Calculated properties

crystal	system	theory	clamped-ion contribution to the piezoelectric constant e33 [C/m²]	e33^int [C/m²]	elastic constant C33 without internal-strain relaxation [GPa]
calcium-doped wurtzite ZnO (50% of cation sites)	zero stress, one Zn₂₄Ca₂₄O₄₈ special quasirandom structure (SQS), single-domain	r2SCAN+rVV10	-0.29	2.64	205
polar orthorhombic (Pca21) HfO2 with Y on 6.25% of the cation sites, Ce on 3.12% of the cation sites and compensating vacancies on 1.56% of the O sites	stress-free, one quasi-random Hf29Y2CeO63 cell, single domain, axis 1 the long one and 3 along the polarization as counted from fluorite	r2SCAN+rVV10	0.56	-1.89	438